Calculated properties

| compound | symmetry | system | theory | remark | result |
|---|---|---|---|---|---|
| rock salt AlN with Ca on 2.08% of the cation sites and O on 2.08% of the anion sites | - | stress-free, one quasi-random Al47CaN47O cell | HSE06 on r²SCAN+rVV10 geometries | this method missed its lab check | computed E_gap (counting any defect levels) 5.86 eV |
| monoclinic ZrO₂ | P2₁/c | Si_Zr-Sr_Zr, q = -1, S = 1/2, approximately C1 symmetry | DD-PBE0 on HSE06 geometries | this charge is never the stable one | N↑ − N↓ summed over all O atoms 1.02 electrons; N↑ − N↓ summed over all Si atoms 0.00 electrons; N↑ − N↓ summed over all Sr atoms 0.01 electrons; N↑ − N↓ summed over all Zr atoms -0.02 electrons |
| clean m-HfO₂(1̄11) | - | one impact of a neutral 25 eV Ar atom, 30° off-normal incidence, trajectory 1.97 Å from O 1.0 Å beneath the top and 0.48 Å from Hf 1.5 Å beneath the top, 0 K substrate, at the instant the projectile feels the largest force | PBEsol on r²SCAN geometries | not checked against measurements; one trajectory, not a mean | P.E. w.r.t. the resting slab and a non-interacting projectile 16.78 eV |
| beta-Si₃N₄ | P6₃/m | Hf_Si center, defects of charge -2 at 1×10²⁰ cm⁻³, no scattering by free electrons or holes, mean over crystal directions | PBEsol (partly with r²SCAN force constants) + T-matrix and Boltzmann transport | the same calculation in r2SCAN missed its lab check on dopants that give free carriers; this method makes the pure crystal's conductivity far too high | κ_lat at 300 K with the defects modeled as pure mass disorder 59.2 W/m-K |
| Al₃InP₄ | P4̄3m | Bi_P center, ordered alloy | DFT-r2SCAN | - | N_unpaired (q = +1) 1; N_unpaired (q = 0) 0.0; Bi site-projected magnetic moment inside the PAW augmentation sphere, defect charge +1 0.34 Bohr magnetons |
| InAlP₂ (P-4m2) with C replacing 6.25% of the P atoms, i.e. 1.4×10²¹ C atoms per cm³ | - | ordered alloy, periodically repeated neutral dopants, lattice constants fixed at the undoped r2SCAN values, no SOC | HSE06 on r²SCAN geometries | not checked against measurements | valence band maximum relative to the Fermi level in the undoped crystal with the same hole density and a uniform neutralising background 0.317 eV |
| 3C-SiC (F-43m) with Zn on 3.12% of the C sites (1.5×10²¹ cm⁻³) | - | periodic array of neutral dopants, at the undoped r2SCAN lattice, no spin-orbit coupling | DFT-r2SCAN | not checked against measurements | v_VB/v_VB,0 after unfolding, at the one-hole-per-dopant energy 0.93; retained spectral weight of the unfolded valence band at the energy corresponding to one hole per dopant 71 %; Zn orbital weight in the valence band at E_F for one hole per dopant 0.8 %; percentage of valence-band character on the replaced atom in the pristine host at the Fermi energy set by one hole per dopant 2.3 % |
| the reaction PH3* → PH2* + H* on Si-terminated hexagonal MoSi2(10-11) | - | - | harmonic transition-state theory on RPBE//rev-vdW-DF2 | the surface itself rearranges | lg(k_rev/s⁻¹) at 300 °C, site-normalised, unit coverages 2.1 |
| amorphous 2:1:3 indium-gallium-zinc oxide | - | O atom (bonded to 2 Ga and 1 Zn; 3.30 Å from the defect) at an O vacancy holding one H (charge -1; as H on metal; the missing O was bonded to 2 In and 2 Zn; nearest metals In at 2.2 Å, In at 2.3 Å, Zn at 2.4 Å, Ga at 2.9 Å and Zn at 3.0 Å) | LAK on r²SCAN geometries | such values missed their lab check; a learned potential made the glass; it may ionize in a larger cell; metals trap two of the electrons, and in HSE06 such forms are almost never as stable as charge +1 | oxygen-17 quadrupolar coupling C_Q 5.09 MHz |
| sapphire (Al₂O₃) | - | Ir_Al center, charge -2, spin 1, about C3 symmetry, nucleus: O with 3 Al at 1.77 to 1.89 Å and 1 Ir at 2.13 Å, 2.13 Å from the atom with the most spin, mean of 3 alike | r²SCAN on HSE06 geometries | this charge is never the stable one; in a test radical the isotropic part was over 25% off the all-electron value | ¹⁷O Fermi contact term -25.4 MHz; axial component of the ¹⁷O hyperfine tensor, (A∥ − A_iso)/2 -5.17 MHz |
| layer of SiO₂ on top of Si₃N₄ | - | Si atom (bonded to 2 O at 1.61 to 1.64 Å, 1 N at 1.70 Å and 1 Si at 2.42 Å; 1.3 Å from the defect's centre; 0.1 Å into the amorphous Si3N4 from the interface) at an O vacancy (charge -1; spin moment 1 μB; 0.3 Å into the amorphous Si3N4 from the interface) in a stack | r²SCAN ΔSCF on HSE06 geometries | atoms' shifts narrowly missed their lab check; one small model of the interface; the mean of any spin-split line; the carrier is trapped on other atoms nearby; the frozen core made Si's shifts 12% too large in test molecules | ΔE_B(Si 2p) relative to the same atom in the defect-free system -1.53 eV |
| AlGa₃P₄ | P4̄3m | Cd_Ga center, ordered alloy | DFT-HSE06 | not checked against measurements | most positive stable charge state 0.00 e; lowest stable charge state -1 e |
| wurtzite AlN | P63mc | Y on Al's site next to a vacancy of Al, charge 0, spin 3/2, about Cs symmetry, nucleus: N with 2 Al at 1.82 Å and 1 Y at 2.16 Å, 3.29 Å from the atom with the most spin | DD-PBE0 on HSE06 geometries | - | isotropic part of the nitrogen-14 hyperfine tensor 7.79 MHz; ¹⁴N dipolar HFCC A_dip (A∥ = A_iso + 2A_dip) 11.6 MHz; ¹⁴N nuclear quadrupole coupling constant 6.22 MHz; Voronoi atomic spin population ρ 0.784 electrons |
| amorphous 1:3:2 indium-gallium-zinc oxide | - | O atom (bonded to 1 In, 1 Ga and 2 Zn; 3.02 Å from the defect) at interstitial H (charge +1; as a hydroxyl; nearest metals Ga at 2.4 Å, Ga at 2.5 Å, Ga at 2.5 Å, Zn at 2.6 Å and In at 3.1 Å) | DFT-r2SCAN | such values missed their lab check; a learned potential made the glass | oxygen-17 quadrupolar coupling C_Q 2.26 MHz; EFG tensor asymmetry 0.81 |
| ferroelectric o-phase (Pca21) ZrO₂ (111) layer between two grounded Ru (0001) contacts | - | 6 cation planes thick, hcp Ru strained to fit the film, abrupt single-domain model, polarization counted from cubic fluorite, with 1 O removed for each outermost cation at its top interface, polarized away from the top interface, at the interface that the polarization points away from | r²SCAN+rVV10 | not checked against measurements | interface distance d from the film's terminal cations to the electrode's first atomic layer 2.39 Å; first-layer buckling of the electrode 0.14 Å; Bader charge summed over the near half of the electrode, per interface area -5.15 e/nm² |
| HfSiO₄ | I4₁/amd | P_Si-Y_Hf, charge +1, spin 1/2, about Cs symmetry, nucleus: O with 1 Si at 1.63 Å and 2 Hf at 2.13 to 2.26 Å, 2.7 Å from the atom with the most spin, mean of 2 alike | DFT-HSE06 | - | local p-channel spin population (PAW-sphere projection) 0.037 electrons |